Sn-doped rutile TiO₂ (6 Sn replacing Ti in 8 formula units), one special quasirandom structure, stress-free, Cm, axes referred to ideal rutile with a ≤ b, single-domain state at 0 K, strain held fixed; r2SCAN+rVV10 with PBEsol's Born charges and ε∞ (remark: this method missed its lab check; functionals disagree on whether it's polar; seems to include a switch that may be irreversible; the cell is polar, so this may be a frozen ferroelectric's response; undoped rutile TiO2 comes out much too soft); b-axis large-signal dielectric constant κ for a ±1 MV/cm field swing: 71.4; induced polarization ΔPb at 1 MV/cm (E ∥ b, polarity with the weaker response): 3.41 μC cm⁻²; volumetric capacitive energy density at 1 MV cm⁻¹ along b, for the field sign giving the smaller induced polarization: 1.48 J/cm³; b-axis polarization induced by a 1 MV/cm field of the softer polarity: 9.05 μC cm⁻²; dielectric energy density at 1 MV/cm applied in the more easily polarised sense of the b axis: 1.63 J/cm³
unsupported (011) nanosheet comprising 8 cationic layers of orthorhombic Pca21-Hf₀.₅Zr₀.₅O₂, P ∥ c, alternating Hf/Zr planes, 2 H₂O(ads)/37 Å² on each face; one-shot HSE06 on r2SCAN+rVV10 orbitals and geometries (remark: not checked against measurements; includes the effect of the field from its faces' net charge; it may have no barrier to the lower form; only metastable); slab energy in excess of the bulk crystal and free H₂O at 0 K, divided by the total area of both surfaces: 0.351 J/m^2; formation energy relative to monoclinic P21/c bulk and gas-phase H₂O at 0 K: 168.9 meV per cation
clean MgO(100) slab, O atom (bonded to C, and to Mg of the surface; one of 2 alike) of intact adsorbed CO2, θ = 0.71 nm⁻²; r2SCAN+rVV10; d(O–C): 1.24 Å; O–Mg(surf) bond length: 2.14 Å; vertical distance above the highest heavy atom of the adsorbate-free surface: 2.0 Å
H interstitial in an amorphous Ga-Zn mixed oxide (Ga:Zn = 1:5 by moles of metal), 150-atom cell, configuration 1, Fermi energy at the conduction band edge, ½H₂ reference; HISS (remark: a learned potential made the glass; not checked against measurements; includes a lasting rearrangement of the glass); formation energy of a hydroxyl with two nearby trapped electrons at the most stable site in charge state -1: -0.53 eV
MoP in P6̄m2, #187, free-standing (101̄0) nanofilm (thickness 0.56 nm), thickness: 4 atomic layers, surfaces: nonequivalent, top termination: P, temperature: 300 K, current direction: [12̄10]; RPBE on rescaled r2SCAN geometries (remark: not checked against measurements); Sharvin conductance per unit width with EF shifted by -0.2 eV: 4.36 G₀/nm; Sharvin conductance per unit width with EF shifted by -0.1 eV: 3.83 G₀/nm; Sharvin conductance per unit width with EF shifted by +0.1 eV: 3.84 G₀/nm; Sharvin conductance per unit width with EF shifted by +0.2 eV: 4.33 G₀/nm
As substituting for one Sc atom at a depth of 4.9 Å in Al/Sc-terminated Al₃Sc(111), As displaced from the lattice site after relaxation; RPBE on rescaled rev-vdW-DF2 geometries (remark: the same calculation in rev-vdW-DF2 missed its lab check on pure metals); ΔE for host + AsH₃(g) → host with As in place of one Sc + 3/2 H₂(g) + Sc(s): 2.46 eV
gaseous Ru(dmbd)⁺, doublet, cation of: (2,3-dimethylbutadiene)ruthenium; ωB97X-D3(BJ); length of the shortest bond between central Ru and ligand C: 2.070 Å; longest Ru(center)–C(ligand) distance: 2.105 Å
Si3≡Si• dangling bond near the Si₂N₂O/Si(001) interface, 1.0 Å into the Si from interface 2, total charge +1, reaction: Si-H → bare Si + H in a nearby bond; HSE06 + transition-state theory with a kT/h prefactor (remark: one path at one site in one model; the products have a lower arrangement; this method missed its lab check); log10(k_rev/s⁻¹) with zero-point energy correction at 125 °C: 8.0; log10(k_rev/s⁻¹) with zero-point energy correction at 400 °C: 10.3
GaN, Ge at the Ga position adjacent to a Ga vacancy defect, charge 0, spin 1, about C1 symmetry, nucleus: N with 3 Ga at 1.92 to 1.93 Å, with the most spin; hybrid DFT (HSE06); smallest-magnitude principal value of the ¹⁴N hyperfine tensor: -0.87 MHz; principal component of A(¹⁴N) with the second-largest magnitude: -1.03 MHz; ¹⁴N hyperfine A-tensor eigenvalue with the largest absolute value: 56.8 MHz; core polarisation term of the ¹⁴N isotropic HFCC: -19.6 MHz
bare NiAl(110), surface Ni atom (bonded to 6 Al and 4 Ni, and to C of the adsorbate; 0.1 Å below the adsorbate-free surface's top heavy atom; one of 2 alike) beside intact adsorbed CH3, coverage 1.08 per nm²; r2SCAN+rVV10; distance from Ni to its nearest bonded Al neighbour: 2.42 Å; d_max(Ni–Al): 2.54 Å; minimum Ni–Ni bond length: 2.71 Å; longest Ni–Ni bond: 2.94 Å; Ni–C bond length to the adsorbate: 2.25 Å
La-doped monoclinic Hf₀.₅Zr₀.₅O₂ (P21/c) with La on 12.5% of cation sites and charge-compensating vacancies on 3.12% of O sites, zero external stress, random alloy modelled by one Hf₁₄Zr₁₄La₄O₆₂ SQS; DFT (LDA) (remark: not checked against measurements); mean electronic dielectric constant: 5.06
adlayer of CHC on the Si-terminated (101̄2) surface of TaSi₂, slab cell with a surface area of 1.53 nm²; r2SCAN+rVV10//rev-vdW-DF2 (remark: not checked against measurements; the surface itself rearranges; lies above a mixture of thinner and denser layers in rev-vdW-DF2); ΔEf per adsorbate at 7.9 nm^-2 vs. CH₄(g) and H₂(g), mean: 3.31 eV; ΔEf per adsorbate at 9.8 nm^-2 vs. CH₄(g) and H₂(g), mean: 3.55 eV; ΔEf per adsorbate at 10.5 nm^-2 vs. CH₄(g) and H₂(g), mean: 3.66 eV
SiC in P63mc, In on Si's site at the C core of the basal 30° Shockley partial, 4H polytype, Burgers vector 1/3⟨1-100⟩, line along ⟨11-20⟩, glide plane (0001), core structure: glide set, with its core atoms paired along the line, one defect per 12.3 Å of line; DFT (r2SCAN) (remark: not checked against measurements); (0/-1) transition level above the bulk valence band maximum for the defect at the dislocation core: 0.75 eV; charge transition level ε(0/-1) in the bulk, relative to the VBM: 0.22 eV
amorphous indium zinc oxide with an atomic In:Zn ratio of 1:1, Zn atom (bonded to 4 O at 1.87 to 2.30 Å), quenched structure 3, no defects; HSE06 on r2SCAN geometries (remark: such values missed their lab check; a learned potential made the glass; the sign means little, as η is near 1); ⁶⁷Zn NQCC (C_Q): 41.7 MHz
the gas-phase ligand exchange MoI4 + BH3 → MoHI3 + BH2I; collision-limit rate theory on r2SCAN-D4//ωB97X-D3(BJ) (remark: not checked against measurements; no saddle was found, and the real rate may be far lower); log10 of an upper limit on the rate constant (cm³ molecule⁻¹ s⁻¹) at 100 °C in the high-pressure limit: -15.3; log10 of an upper limit on the rate constant (cm³ molecule⁻¹ s⁻¹) at 200 °C in the high-pressure limit: -13.5; log10 of an upper limit on the rate constant (cm³ molecule⁻¹ s⁻¹) at 300 °C in the high-pressure limit: -12.3; log10 of an upper limit on the rate constant (cm³ molecule⁻¹ s⁻¹) at 400 °C in the high-pressure limit: -11.5
the reaction CH2OH* → CHOH* + H* on Mo(321); RPBE//rev-vdW-DF2; activation barrier relative to the adsorbed reactant: 0.98 eV
clean AlN(10-10), band of the N-H stretch of NH bonded to Al and N (one mode per cell) at the reacting site after the step N2H4(g) → N2H3* + H* (at two bonded surface atoms (bare Al and bare N)), 1.2 nm² per periodic cell; rev-vdW-DF2 (remark: the product may have lower forms); average length of the bonds undergoing the stretching vibration: 1.023 Å
dissociative attachment process e + BHCl → Cl⁻ + BH in the gas phase; CCSD(T)//ωB97X-D3(BJ) (remark: not checked against measurements); 0 K thermochemical limit for the reaction: 0.76 eV
gaseous AlMe2(NEt2); PBE0-D3(BJ); Al-L bond length (L bound through C): 1.956 Å; Al-L bond length (L bound through N): 1.782 Å; IAO charge on the central Al: 1.13 e; q(Al) of the central atom from Bader analysis: 2.33 e
zinc-blende InP in F-43m, interstitial B, charge +1, no free-carrier scattering, 1e20 defects/cm³; PBEsol (partly with r2SCAN force constants) + T-matrix and Boltzmann transport (remark: the same calculation in r2SCAN missed its lab check on dopants that give free carriers; the defect's scattering is probably a little low); kL (T = 300 K, boundary scattering length 20 nm): 3.33 W/mK; kL (T = 300 K, boundary scattering length 100 nm): 6.19 W/mK; kL (T = 300 K, boundary scattering length 1000 nm): 10.3 W/mK
gaseous HfF4(PMe3)⁻, doublet, anion of: tetrafluoro(trimethylphosphine)hafnium; ωB97X-D3(BJ) (remark: the ion is at best metastable); zero-point vibrational energy: 3.294 eV
electron-impact cracking of CHBrI gas to CHBr⁺ + I + 2e⁻; PBE0-D3(BJ)//ωB97X-D3(BJ) (remark: not checked against measurements); 0 K thermochemical limit for the reaction: 11.52 eV
LiTaO3 in R3c, LiNbO3-type structure, in shear on (01-12) along [01-1-1], other stresses relaxed; DFT (r2SCAN); strain normal to the shear plane at 1.4% shear strain: 0.1 %; strain normal to the shear plane at 3.5% shear strain: 0.1 %; strain normal to the shear plane at 7% shear strain: 0.3 %; strain normal to the shear plane at 10.5% shear strain: 0.5 %; strain normal to the shear plane at 12.2% shear strain: 0.6 %; strain normal to the shear plane at 14% shear strain: 0.7 %
amorphous InGaZnO₄ with a low mass density of 5.24 g cm⁻³, O atom (bonded to 3 Zn; 2.96 Å from the defect) at an O vacancy holding one H (charge +1; as H on metal; the missing O was bonded to 1 In, 1 Ga and 1 Zn; nearest metals Zn at 1.8 Å, In at 2.0 Å, Ga at 2.8 Å, Zn at 3.0 Å and Zn at 3.3 Å); DFT (r2SCAN) (remark: such values missed their lab check; a learned potential made the glass; the structure isn't a minimum in HSE06; the sign means little, as η is near 1); ¹⁷O quadrupole coupling constant (C_Q): -3.16 MHz; η (EFG): 0.99
wurtzite BeO in P63mc, Si on Be's site, neutral, 1e20 defects/cm³; r2SCAN + T-matrix and Boltzmann transport (remark: this method missed its lab check); average defect scattering rate of 3 THz phonons from the force-constant difference alone: 61 ns⁻¹; average defect scattering rate of 4 THz phonons from the force-constant difference alone: 110 ns⁻¹; average defect scattering rate of 6 THz phonons from the force-constant difference alone: 180 ns⁻¹; average defect scattering rate of 8 THz phonons from the force-constant difference alone: 150 ns⁻¹; average defect scattering rate of 12 THz phonons from the force-constant difference alone: 130 ns⁻¹; average defect scattering rate of 16 THz phonons from the force-constant difference alone: 150 ns⁻¹
Si₃₂P₄O₇₄ supercell representing PSG with Si/P = 8, one Cl2 molecule, closest guest–host pair Cl···O at 2.64 Å, in one cell's bottleneck, bounded by a ring of 9 Si plus 9 O and centred 1.74 Å from the nearest atom of the glass without the guest; r2SCAN+rVV10 (remark: not checked against measurements; the glass is a bond-switching model); Ea for permeation (highest transition state on the easiest route through the glass vs. the free gas): 1.45 eV; overall diffusion barrier along the optimal minimum-energy path (MEP) through the glass, referenced to the lowest-energy site: 1.87 eV; zero-point energy correction to the permeation barrier: 0.04 eV
hydroxylated bixbyite Y₂O₃(111) substrate with 3.1 × 10¹⁴ bridging OH groups/cm², surface Y atom (bonded to 5 O, and to S of the adsorbate; 1.5 Å below the adsorbate-free surface's top heavy atom; one of 3 alike) beside the adsorbed product of the step OH* + EtSH → SEt* + H2O, θ = 0.52 nm⁻²; r2SCAN on r2SCAN+rVV10 geometries (remark: the product may have lower forms); Bader effective charge of yttrium in the ground state: 2.18 e; final-state partial charge on Y from Bader analysis, including the charge of the core hole: 2.47 e; max–min spread in initial-state Y 3d5/2 chemical shifts among like atoms: 0.14 eV
gas-phase reaction WF3Cl3 → WF3Cl2 + Cl; a collision-limit estimate on ωB97M-V//PBE0-D3(BJ) (remark: not checked against measurements); log10 of the upper-bound first-order rate constant (s⁻¹) in the high-pressure limit at 200 °C: -8.7; log10 of the upper-bound first-order rate constant (s⁻¹) in the high-pressure limit at 300 °C: -4.2; log10 of the upper-bound first-order rate constant (s⁻¹) in the high-pressure limit at 400 °C: -0.9
tetragonal (P42/nmc) HfO2 with Ba on 3.12% of the cation sites and compensating vacancies on 1.56% of the O sites, stress-free, one quasi-random Hf31BaO63 cell; r2SCAN+rVV10 (remark: the tetragonal cell is distorted, and is tetragonal only on average); ⟨Z*⟩ of Ba: 2.79 e; ⟨Z*⟩ of Hf: 5.24 e; ⟨Z*⟩ of O: -2.62 e
unsupported (111) nanosheet comprising 3 cationic layers of orthorhombic Pca21-HfO₂, polarized along c, with OH⁻ and H⁺ bound to the positive and negative surfaces respectively, each at a coverage of 1 per 45 Å²; r2SCAN+rVV10 (remark: not checked against measurements); mean length of the bonds from OH to its 2 coordinating metal ions at the positive polar termination: 2.25 Å; mean Bader charge on OH bonded to 2 cations at the positive polar face: -0.69 e
interstitial H in amorphous In-Ga-Zn oxide (In:Ga:Zn = 4:1:1), 174-atom sample no. 5; HSE06 (relaxed in HSE06) (remark: a learned potential made the glass; the activation energy is too high, to judge by measurements); migration energy for long-range transport measured from the global-minimum site, charge state +1: 1.25 eV
amorphous phase of In-Ga-Zn-O with 3:1:2 cation stoichiometry, In atom (neighbours O at 2.04, 2.08, 2.08 and 2.14 Å; nearest metal In at 3.24 Å; 4.4 Å from the defect) at an O vacancy (charge +1; the missing O was bonded to 1 In, 1 Ga and 2 Zn; nearest metals In at 1.8 Å, Zn at 2.2 Å, Zn at 2.6 Å, Ga at 3.0 Å and Ga at 3.6 Å); DFT (r2SCAN) (remark: a learned potential made the glass; this form is never the stable one in HSE06); site-projected s spin magnetisation (PAW sphere): 0.002 electrons; p-projected spin density integrated over the atomic PAW sphere: 0.001 electrons; net spin of d character in the atom's projector augmented-wave sphere: 0.000 electrons